Task: estimate the r2SCAN+rVV10 with HSE06 band edges result for the Br_Se defect in BeHg4Se5 (space group I-4) (2c site (0, 0.5, 0.25), most favorable growth conditions for this defect).
Answer: formation energy with Fermi level in mid gap -0.18 eV

Q: What does r2SCAN with HSE06 band edges give for the C_O defect in tin(II) oxysulfate (space group P-421c) (8e position (0.17, 0.19, 0.65), grown under conditions most conducive to this defect)?
A: The formation energy with Fermi level in mid gap is 4.76 eV.

Task: estimate the r2SCAN with HSE06 band edges result for the F_O defect in MgAg2GeO4 (space group I-4) (at the chemical potentials of the host's decomposition phases).
Answer: formation energy with Fermi level at valence band top (charge +1) 0.00 eV and formation energy with Fermi level at valence band top (charge 0) 1.93 eV

Task: estimate the r2SCAN with HSE06 band edges result for Se vacancy in Zn3BeSe4 (space group P-43m) (in the growth that favours it most).
Answer: formation energy with Fermi level at valence band top (charge +2) -0.46 eV, formation energy with Fermi level at valence band top (charge +1) 1.28 eV, formation energy with Fermi level at valence band top (charge 0) 2.04 eV, formation energy with Fermi level at valence band top (charge -1) 4.79 eV, formation energy with Fermi level at valence band top (charge -2) 7.11 eV and formation energy with Fermi level at valence band top (charge -3) 10.91 eV

Task: estimate the HSE06 hybrid DFT result for MnSrLi3N3(10-14) surface (space group R-3) (terminated by Li (out of LiN) over N (out of LiN) and Li, from the bulk band edges).
Answer: ionization potential 3.67 eV

Q: What does r2SCAN meta-GGA give for Zr5C4(0001) surface (space group R-3m) (terminated by Zr over C)?
A: The work function is 3.66 eV.

Q: What does r2SCAN+rVV10 give for the (100) surface of Cu2HgSnSe4 (space group Pmn21) (ending in HgSnSe2 over Cu2Se2 and, on the other side, ending in Cu2Se2 over HgSnSe2)?
A: The mean surface energy is 0.50 J/m² and the mean tensile surface stress averaged over directions is 0.5 N/m.

Q: What does r2SCAN meta-GGA give for Ru2WMg(110) surface (space group Fm-3m) (terminated by Ru2WMg over Ru2WMg)?
A: The outer atoms move out from slab middle (Mg) is 0.51 Å, the outer atoms move out from slab middle (W) is -0.21 Å and the outer atoms move out from slab middle (Ru) is -0.09 Å.